Calculated properties

second transition state in the aqueous cleavage of the Ge-Ge bond of Ge(GeH$_3$)(OH)$_2$-GeH$_3$ (a cluster model of germanium) by HF$_2$⁻, 6 further explicit waters, etchant at 1 mol/L, associative path; at this point: Ge-Ge breaks | B3LYP-D4/C-PCM | internuclear distance of the scissile Ge–Ge bond to the leaving group: 3.605 Å | magnitude of the imaginary vibrational frequency: 37 1/cm
the second transition state in the aqueous cleavage of the Ge-Ge bond of Ge(OGeH3)(GeH3)2-GeH3 (a cluster model of germanium under its native oxide) by HF, 3 further explicit waters, etchant at 1 mol/L, direct path with no adduct; at this point: H transfer | B3LYP-D4/C-PCM | internuclear distance of the scissile Ge–Ge bond to the leaving group: 4.029 Å | magnitude of the imaginary vibrational frequency: 762 1/cm